With harmonic transition-state theory on optB88-vdW//rev-vdW-DF2, we obtain for the surface reaction HCOOH(ads) → HCO(ads) + OH(ads) on C₂H₅-covered Ru(0001) (4.9 C₂H₅ per nm²) (A = 1.02 nm²) (remark: the same calculation in rev-vdW-DF2 missed its lab check on clean surfaces' barriers; the layer has a lower arrangement that the search missed; the search may have missed a lower arrangement of the layer; any barrier to entering the layer is left out) a log10 γ (reaction probability per gas-phase collision with the surface, no blocking by the layer, 300 °C) of -0.6. With harmonic transition-state theory on r²SCAN+rVV10//rev-vdW-DF2, we obtain for cleavage of SiHCl₃* into SiHCl₂* + Cl* on a Mo₃Si(110) slab terminated by Si and pre-covered by 3.0 CO per nm² (A = 1.35 nm²) (remark: the same calculation in rev-vdW-DF2 missed its lab check on clean surfaces' barriers; any barrier to entering the layer is left out; DFT didn't follow the whole path) a log10 γ (reaction probability per gas-phase collision with the surface, no blocking by the layer, 300 °C) of -0.4. With harmonic transition-state theory on r²SCAN+rVV10//rev-vdW-DF2, we obtain for the bond-breaking step CH₃OH* → CH₃O* + hydrogen adatom on molybdenum (110) with a preadsorbed CH₂CHCHCH₂ density of 1.8 nm⁻² (A = 1.12 nm²) (remark: the same calculation in rev-vdW-DF2 missed its lab check on clean surfaces' barriers; the layer has a lower arrangement that the search missed; any barrier to entering the layer is left out) a log10 γ (reaction probability per gas-phase collision with the surface, no blocking by the layer, 300 °C) of 0.0. Calculations on cleavage of SiH₃Cl* into SiH₃* + Cl* on a NbSi₂(10-12) slab terminated by Si and pre-covered by 7.8 CH₃ per nm² (A = 1.53 nm²) with harmonic transition-state theory on r²SCAN+rVV10//rev-vdW-DF2 (remark: the same calculation in rev-vdW-DF2 missed its lab check on clean surfaces' barriers; the barrier may be too high, as the path starts above the reactants' lowest state; the surface itself rearranges; the layer rearranges into a higher form than its reference, and a lower one may exist; may include a further rebuilding of the surface; the barrier may be too low, as DFT didn't follow the whole path) yield a log10 γ (reaction probability per gas-phase collision with the surface, no blocking by the layer, 300 °C) of -9.0. Calculations on the reaction Rh(cod)(Cp)* → Rh(cyclo[CH2CH2CHCHCH2CHCHCH])(Cp)* + H* on Rh(211) precovered with 7.3 CO per nm² (1.78 nm² cell, cod: 1,5-cyclooctadiene) with harmonic transition-state theory on optB88-vdW//rev-vdW-DF2 (remark: the same calculation in rev-vdW-DF2 missed its lab check on clean surfaces' barriers; the barrier may be far too high, as the path may not begin at the reactant's lowest pose; may be too fast, as any rise to the separated fragments isn't counted) yield a log10 γ (reaction probability per gas-phase collision with the surface, no blocking by the layer, 300 °C) of 0.0. Calculations on the reaction AlH(CH3)2* → AlH(CH3)* + CH3* on Al/Ir-terminated IrAl(110) precovered with 2.9 PF3 per nm² (1.02 nm² cell) with harmonic transition-state theory on optB88-vdW//rev-vdW-DF2 (remark: the same calculation in rev-vdW-DF2 missed its lab check on clean surfaces' barriers; the layer rearranges into a higher form than its reference, and a lower one may exist) yield a log10 γ (reaction probability per gas-phase collision with the surface, no blocking by the layer, 300 °C) of 0.0. Calculations on the reaction Si2Cl6* → 2 SiCl3* on Si-terminated IrSi(011) (axes b < a < c) precovered with 19.1 Ir per nm² (A = 1.57 nm²) with harmonic transition-state theory on r²SCAN+rVV10//rev-vdW-DF2 (remark: the same calculation in rev-vdW-DF2 missed its lab check on clean surfaces' barriers; DFT didn't follow the whole path; the saddle is mainly another motion than the bond's breaking; may be too fast, as any rise to the separated fragments isn't counted) yield a log10 of the probability of reaction per surface impingement from the gas at 300 °C of -1.4. With harmonic transition-state theory on optB88-vdW//rev-vdW-DF2, we obtain for the reaction Ta(CH3)3Cl2* → Ta(CH2)(CH3)2Cl2* + H* on Si-terminated TaSi2(10-12) precovered with 7.9 Cl per nm² (1.53 nm² cell) (remark: the same calculation in rev-vdW-DF2 missed its lab check on clean surfaces' barriers; the surface itself rearranges; counts from the reactant's rearranged layer; the top may be too high, as its layer is in a higher form than the reactant's; may include a further rebuilding of the surface; may be too fast, as any rise to the separated fragments isn't counted) a log10 γ (reaction probability per gas-phase collision with the surface, no blocking by the layer, 300 °C) of -20.5. Calculations on Si₂H₆* → SiH₃SiH₂* + H* on F-precovered, Si-terminated tetragonal MoSi₂(112) (16.9 F/nm²) (A = 1.24 nm²) with harmonic transition-state theory on r²SCAN+rVV10//rev-vdW-DF2 (remark: the same calculation in rev-vdW-DF2 missed its lab check on clean surfaces' barriers; the layer has a lower arrangement that the search missed; the surface itself rearranges; the layer rearranges into a higher form than its reference, and a lower one may exist; may include a further rebuilding of the surface) yield a log10 γ (reaction probability per gas-phase collision with the surface, no blocking by the layer, 300 °C) of -10.7. With harmonic transition-state theory on r²SCAN+rVV10//rev-vdW-DF2, we obtain for the reaction H2* → 2 H* on Si-terminated C54-TiSi2(111) precovered with 17.6 H per nm² (A = 1.36 nm²) (remark: the same calculation in rev-vdW-DF2 missed its lab check on clean surfaces' barriers; the layer has a lower arrangement that the search missed; the barrier may be too high, as the path starts above the reactants' lowest state; the surface itself rearranges; the layer rearranges into a higher form than its reference, and a lower one may exist; the search may have missed a lower arrangement of the layer; may include a further rebuilding of the surface; DFT didn't follow the whole path) a log10 γ (reaction probability per gas-phase collision with the surface, no blocking by the layer, 300 °C) of -5.4. Calculations on the reaction Ni(CH2CHCH2)(Cp)* → Ni(CH2CHCH)(Cp)* + H* on Ni/Si-terminated NiSi(111) precovered with 7.8 Ni per nm² (A = 1.16 nm²) with harmonic transition-state theory on rev-vdW-DF2 (remark: this method missed its lab check on clean surfaces' barriers; the barrier may be far too high, as the path may not begin at the reactant's lowest pose; may be too fast, as any rise to the separated fragments isn't counted) yield a log10 of the probability of reaction per surface impingement from the gas at 300 °C of 0.0. Calculations on the reaction SiH3N(CH3)2* → N(CH3)2* + SiH3* on Si-terminated tetragonal WSi2(112) precovered with 18.5 W per nm² (1.24 nm² cell) with harmonic transition-state theory on r²SCAN+rVV10//rev-vdW-DF2 (remark: the same calculation in rev-vdW-DF2 missed its lab check on clean surfaces' barriers; the barrier may be too high, as the path starts above the reactants' lowest state; the layer is metastable; may be too fast, as any rise to the separated fragments isn't counted; further bonds break past the saddle) yield a log10 of the probability of reaction per surface impingement from the gas at 300 °C of 0.0. With harmonic transition-state theory on optB88-vdW//rev-vdW-DF2, we obtain for the reaction Ir(EtCp)(chd)* → Ir(cyclo[CH2CHCHCHCHCH])(EtCp)* + H* on Ir(100) (chd: 1,3-cyclohexadiene) (remark: the same calculation in rev-vdW-DF2 missed its lab check on barriers) a log10 of the probability of reaction per surface impingement from the gas at 300 °C of 0.0. Calculations on Cl elimination from adsorbed Al(CH₃)₂Cl to adsorbed Al(CH₃)₂ on Al-terminated RuAl(100) already carrying 5.6 Cl/nm² (A = 1.07 nm²) with harmonic transition-state theory on r²SCAN+rVV10//rev-vdW-DF2 (remark: the same calculation in rev-vdW-DF2 missed its lab check on clean surfaces' barriers; the search may have missed a lower arrangement of the layer; any barrier to entering the layer is left out; only an estimate, as no saddle converged; may be too fast, as any rise to the separated fragments isn't counted) yield a log10 γ (reaction probability per gas-phase collision with the surface, no blocking by the layer, 300 °C) of -0.6. With harmonic transition-state theory on RPBE//rev-vdW-DF2, we obtain for the reaction Ni(acac)2* → Ni(CH3C(O)CC(CH3)O)(acac)* + H* on Al/Ni-terminated NiAl(110) precovered with 3.0 C2H5 per nm² (1.64 nm² cell, acac: acetylacetonate) (remark: any barrier to entering the layer is left out; may be too fast, as any rise to the separated fragments isn't counted) a log10 γ (reaction probability per gas-phase collision with the surface, no blocking by the layer, 300 °C) of -31.1. With harmonic transition-state theory on RPBE//rev-vdW-DF2, we obtain for the reaction Pt(CH3)2(CO)2* → Pt(CH3)(CO)2* + CH3* on Si-terminated PtSi(011) (axes b < a < c) precovered with 5.7 I per nm² (A = 1.58 nm²) (remark: the surface itself rearranges; the layer rearranges into a higher form than its reference, and a lower one may exist; may be too fast, as any rise to the separated fragments isn't counted) a log10 γ (reaction probability per gas-phase collision with the surface, no blocking by the layer, 300 °C) of -38.4.